Calculated properties

## NpULi2N4 (space group I-4m2)
DFT (r2SCAN) results
magnetisation: 0.33 T

## PbCuIrO5 (space group C2/m)
r2SCAN+U results
magnetisation: 0.11 T
spin polarisation at Fermi level: 2 %